Simulation summary

According to r2SCAN on HSE06 geometries, a cobalt substitutional on titanium in rutile (TiO2) (charge -1, spin 2, about D2h symmetry, nucleus: Ti with 6 O at 1.90 to 1.99 Å, 2.93 Å from the atom with the most spin, mean of 2 alike) (remark: hardly checked against measurements for such a metal; the ground state is unsure; in a test radical the isotropic part was over 25% off the all-electron value) has an isotropic HFCC of titanium-47 of 0.56 MHz and a dipolar hyperfine constant T for ⁴⁷Ti (A∥ = a_iso + 2T) of -0.15 MHz.